Computed values

Calculations on a vacancy–Zr defect pair (Va_O–Zr_Hf) in monoclinic HfO2 (charge 0, on the O site with 4 Hf at 2.14 to 2.25 Å, atom: Hf with 6 O at 2.05 to 2.21 Å, 2.1 Å from the defect) with r2SCAN (remark: the vacancy's electrons may be shared out unevenly) yield a Bader charge of Hf (ground state) of 2.38 e and a change in the Bader charge of Hf (from the perfect crystal) of -0.27 e.
Calculations on a Hf atom (in C6H20HfN3O3Zr; bonded to 2 O and 3 N) of the adsorbed product of the step Zr-O-H* + Hf(NMe2)4 → Zr-O-Hf(NMe2)3* + HNMe2 (earlier: ZrCl4 binds at O-H and loses Cl as HCl, then H2O replaces the grafted group's Cl with OH, releasing HCl (three times)) on α-cristobalite SiO2(101) surface with 4.9 single silanol groups per nm² (coverage 0.61 per nm²) with r2SCAN on r2SCAN+rVV10 geometries (remark: the product may have lower forms) yield a Bader charge of Hf (ground state) of 2.42 e, a Bader charge of Hf (with the core hole, counting its charge) of 2.45 e and an adsorbate's gain of Bader electrons with the core hole (which overstates the charge transfer) of 0.11.